Calculated properties

Sr4GeBr4 in C2/m by r2SCAN+rVV10 -> energy separation between the two highest valence bands 0.76 eV
Rb6MgO4 in P63mc by DFT-r2SCAN -> energy separation between the two highest valence bands 0.08 eV
CH8N3O3P in P21 by r2SCAN+rVV10 -> energy separation between the two highest valence bands 0.00 eV
cadmium palladium chloride (Cd2PdCl8) in C2/m by r2SCAN+rVV10 -> energy separation between the two highest valence bands 0.01 eV
rocksalt SrO in Fm-3m by DFT-r2SCAN -> energy separation between the two highest valence bands 0.00 eV
KClF in I4/mmm by DFT-r2SCAN -> energy separation between the two highest valence bands 0.00 eV
potassium thallium fluoride (KTlF2) in P21/m by DFT-r2SCAN -> energy separation between the two highest valence bands 0.08 eV
rubidium thorium fluoride (Rb2ThF6) in P-62m by DFT-r2SCAN -> energy separation between the two highest valence bands 0.00 eV
C21H13BF2N2S in P-1 by r2SCAN+rVV10 -> energy separation between the two highest valence bands 0.00 eV
CdP4O11 in P-1 by DFT-r2SCAN -> energy separation between the two highest valence bands 0.01 eV
potassium praseodymium bismuth selenide (K3PrBi2Se6) in C2/m by r2SCAN+rVV10 -> energy separation between the two highest valence bands 0.10 eV
Ca6Si2NF in Fm-3m by DFT-r2SCAN -> energy separation between the two highest valence bands 0.00 eV